triclinic C12H26N8O10Pt (P-1); r2SCAN+rVV10; C11 43.0 GPa; C12 15.4 GPa; C13 13.8 GPa; C22 25.9 GPa; C23 9.5 GPa; C33 20.5 GPa
trigonal CsLiThBr6 (P-31c); hybrid DFT (HSE06); calculated direct gap Eg^dir 5.65 eV; calculated band gap with SOC 5.46 eV; calculated direct band gap with SOC 5.49 eV
monoclinic CaCu3Ga2Ru2O12 (C2/m); DFT (r2SCAN); average electron effective mass 0.55 m₀
triclinic AgZn3GaS5 (P1); DFT (r2SCAN); C44 27.7 GPa; C55 25.5 GPa; C66 24.6 GPa; C14 -0.1 GPa; C15 0.0 GPa; C16 0.1 GPa
orthorhombic CoIr5 (Cmmm); DFT (r2SCAN); maximum integrated spin magnetization within an atomic sphere 2.03 μB
monoclinic Ca3BiP (C2/c); hybrid DFT (HSE06); calculated band gap Eg 1.4 eV
tetragonal Ti3Cu2Au (P4mm); DFT (r2SCAN); average Bader volume of Ti 12.2 Å3; average Bader volume of Cu 16.4 Å3; average Bader volume of Au 20.8 Å3
orthorhombic AuSb2Se (Pmmm); DFT (r2SCAN); width of the hyperbolic region 0.00 eV; average interband ε₂ between 800 and 2500 nm 48